First-principles data

Within PBE0, the complex formed by a Li atom occupying a Ga lattice site and a N atom occupying an O lattice site in monoclinic gallium sesquioxide (remark: Li_Ga–N_O(+5) has rearranged away from the named sites; the host may rearrange around Li_Ga–N_O(+5); Li_Ga–N_O(+5) may not be converged) is found to have an association energy (Li_Ga^{+1} + N_O^{+4} ⇌ (Li_Ga-N_O)^{+5}, positive = bound) of 3.84 eV.